compound & theory & valence band lineup (Hg$_{0.25}$Cd$_{0.6875}$Mg$_{0.0625}$Te measured from In$_{0.75}$Al$_{0.25}$Sb) [eV] & calculated band gap of Hg$_{0.25}$Cd$_{0.6875}$Mg$_{0.0625}$Te [eV] & calculated band gap of In$_{0.75}$Al$_{0.25}$Sb [eV] \\
\hline
Hg0.25Cd0.6875Mg0.0625Te/In0.75Al0.25Sb on InSb(110) & HSE06 with spin–orbit coupling & -0.502 & 0.887 & 0.326 \\